First-principles data

amorphous In2O3, In atom (bonded to 6 O; 3.84 Å from the defect) at interstitial H (charge +1; as a hydroxyl; nearest metals In at 2.9 Å, In at 2.9 Å, In at 2.9 Å, In at 3.1 Å and In at 3.1 Å) by HSE06 on r2SCAN geometries (remark: such values missed their lab check, which had only other elements; a learned potential made the glass) → quadrupole coupling constant C_Q of ¹¹⁵In 221 MHz
amorphous In-Zn-O with In:Zn = 1:2, In atom (bonded to 6 O; 3.72 Å from the defect) at interstitial H (charge +1; as a hydroxyl; nearest metals Zn at 2.3 Å, In at 2.6 Å, In at 2.8 Å, In at 2.9 Å and Zn at 3.2 Å) by r²SCAN (remark: such values missed their lab check, which had only other elements; a learned potential made the glass) → quadrupole coupling constant C_Q of ¹¹⁵In 319 MHz, quadrupolar asymmetry parameter η$_Q$ 0.44
low-density a-InGaZnO$_4$ model with ρ = 5.24 g·cm⁻³, In atom (bonded to 6 O; 3.91 Å from the defect) at interstitial H (charge -1; as H on metal; nearest metals In at 1.8 Å, Zn at 2.0 Å, Zn at 2.4 Å, Zn at 2.5 Å and In at 3.2 Å) by r²SCAN (remark: such values missed their lab check, which had only other elements; a learned potential made the glass; usually not the lowest form at this charge) → quadrupole coupling constant C_Q of ¹¹⁵In -208 MHz, quadrupolar asymmetry parameter η$_Q$ 0.75
amorphous indium gallium zinc oxide with an atomic ratio of In:Ga:Zn = 2:1:3, In atom (bonded to 6 O; 3.81 Å from the defect) at interstitial H (charge -1; as H on metal; nearest metals Zn at 1.7 Å, In at 2.0 Å, Zn at 3.0 Å, In at 3.0 Å and Zn at 3.5 Å) by HSE06 on r2SCAN geometries (remark: such values missed their lab check, which had only other elements; a learned potential made the glass; usually not the lowest form at this charge) → quadrupole coupling constant C_Q of ¹¹⁵In 229 MHz
amorphous In-Zn oxide (In:Zn = 2:1), In atom (bonded to 5 O; to 6 O without the defect; 3.79 Å from the defect) at interstitial H (charge -1; as a hydroxyl; nearest metals Zn at 2.5 Å, Zn at 2.6 Å, In at 2.6 Å, In at 2.6 Å and In at 2.8 Å) by LAK on r2SCAN geometries (remark: such values missed their lab check, which had only other elements; a learned potential made the glass; it may ionize in a larger cell; metals trap two of the electrons, and in HSE06 such forms are almost never as stable as charge +1; includes a lasting rearrangement of the glass) → quadrupole coupling constant C_Q of ¹¹⁵In 225 MHz
amorphous indium gallium zinc oxide with an atomic ratio of In:Ga:Zn = 10:1:1, In atom (bonded to 6 O at 2.15 to 2.26 Å), quenched sample no. 1, free of defects by r²SCAN (remark: such values missed their lab check, which had only other elements; a learned potential made the glass; the sign means little, as η is near 1) → quadrupole coupling constant C_Q of ¹¹⁵In -113 MHz, quadrupolar asymmetry parameter η$_Q$ 0.98
amorphous indium gallium zinc oxide with an atomic ratio of In:Ga:Zn = 4:2:3, In atom (neighbours O at 2.01, 2.07, 2.08 and 2.58 Å; H at 1.89 Å; nearest metal Ga at 3.07 Å; 1.89 Å from the defect) at an O vacancy holding one H (charge +1; as H on metal; the missing O was bonded to 2 In and 2 Zn; nearest metals In at 2.0 Å, Zn at 2.2 Å, In at 2.3 Å, Zn at 2.6 Å and In at 3.4 Å) by LAK on r2SCAN geometries (remark: such values missed their lab check, which had only other elements; a learned potential made the glass; the sign means little, as η is near 1) → quadrupole coupling constant C_Q of ¹¹⁵In 149 MHz, quadrupolar asymmetry parameter η$_Q$ 0.99
amorphous In-Zn-O with In:Zn = 1:1, In atom (bonded to 5 O; 2.62 Å from the defect) at interstitial H (charge +1; as a hydroxyl; nearest metals Zn at 2.4 Å, In at 2.5 Å, Zn at 2.6 Å, In at 2.6 Å and In at 2.7 Å) by HSE06 on r2SCAN geometries (remark: such values missed their lab check, which had only other elements; a learned potential made the glass) → quadrupole coupling constant C_Q of ¹¹⁵In 280 MHz